First-principles data

hexagonal Laves phase MgCo2 by r2SCAN => Co–Co nearest-neighbor distance 2.37 angstrom, shortest Mg–Co bond length 2.81 angstrom
TbBiBr6 in C2 by r²SCAN+rVV10 => shortest Tb–Br bond length 2.81 angstrom, shortest Bi–Br bond length 2.87 angstrom
NiRu2Pt in Pmma by r2SCAN => Ru–Ru nearest-neighbor distance 2.59 angstrom, shortest Ni–Pt bond length 2.65 angstrom
Co2In9 in P21/c by r2SCAN => shortest Co–In bond length 2.60 angstrom
Mg2NbPd3Sb3 in Cc by r2SCAN => shortest Nb–Pd bond length 2.63 angstrom, shortest Pd–Sb bond length 2.69 angstrom, shortest Mg–Pd bond length 2.73 angstrom
Na4TmSc3Se8 in R-3m by r2SCAN => shortest Sc–Se bond length 2.73 angstrom, shortest Tm–Se bond length 2.80 angstrom, shortest Na–Se bond length 2.94 angstrom
Sr2Ir3AgGe4 in P-4m2 by r2SCAN => shortest Ir–Ge bond length 2.47 angstrom, shortest Ag–Ge bond length 2.58 angstrom, shortest Sr–Ge bond length 3.31 angstrom
Rb2Pa2NpSe6 in C2/m by r²SCAN+rVV10 => shortest Pa–Se bond length 2.89 angstrom, shortest Np–Se bond length 2.95 angstrom, shortest Rb–Se bond length 3.44 angstrom